| Compound | Symmetry | System | Functional | Result |
|---|---|---|---|---|
| monoclinic yttrium scandium aluminum nitride (Y<sub>2</sub>Sc<sub>2</sub>AlN<sub>5</sub>) | C2/m | - | r2SCAN meta-GGA | hole eff. mass (directional harmonic avg.) 0.426 m_0 |
| rhombohedral beryllium mercury cadmium telluride (BeHg<sub>2</sub>Cd<sub>2</sub>Te<sub>5</sub>) | R3m | - | PBEsol+D3(BJ) | hole eff. mass (directional harmonic avg.) 0.128 m_0 |
| rhombohedral Y-Cr-In compound Y<sub>12</sub>Cr<sub>6</sub>In | R-3 | - | DFT (PBE) | unit-cell edge length a 14.15 Å; cell parameter along the c axis 8.639 Å |
| orthorhombic gallium aluminum nitride (Ga<sub>2</sub>AlN<sub>3</sub>) | Imm2 | +2% uniaxial strain along [010] | r2SCAN meta-GGA | longest Al–X distance (X = first-shell neighbor) 1.897 Å; average transverse strain -0.499 % |